At the HSE06 on r2SCAN+rVV10 geometries level, an isolated Al2O3(001) slab of 6 cation layers built from the θ phase (C2/m) (indices defined for lattice constants 11.8, 2.9, 5.6 Å, nothing adsorbed) (remark: not checked against measurements; the k-mesh can miss a band edge) shows an E_vac − E_CBM(bulk) averaged over both faces of 4.34 eV.
According to hybrid DFT (HSE06), a silicon atom occupying an arsenic lattice site (SiAs) in Al8SbAs7 (F-43m) (ordered-alloy cell, site 4b, Al coordination number 4, mean interatomic distance to these Al atoms 2.48 Å) (remark: not checked against measurements) has a q_max (stable charge states) of 0.00 e and a lowest stable net charge of -1 e.
According to r2SCAN+rVV10, N2H4 adsorbate on Si(111) with a complete Si–Cl termination layer (molecular adsorbate, areal density 0.87 nm⁻²) has a net atoms-in-molecules (Bader) charge on the adsorbate of 0.00 e and an adsorption-induced vacuum level shift of 0.41 eV.
According to r2SCAN+rVV10//rev-vdW-DF2, the reaction Ni(acac)2(g) + 12 N2O(g) → Ni(s) + 6 CO2(g) + 4 CO(g) + 7 H2(g) + 12 N2(g) (acac: acetylacetonate) (remark: this method missed its lab check, putting depositions too far uphill) has a ΔE_elec of reaction of -20.95 eV, a Gibbs free energy change at 200 °C for gaseous reactants and products each at 1 bar of -33.85 eV, a Gibbs free energy change at 300 °C for gaseous reactants and products each at 1 bar of -36.09 eV and a Gibbs free energy change at 400 °C for gaseous reactants and products each at 1 bar of -38.36 eV.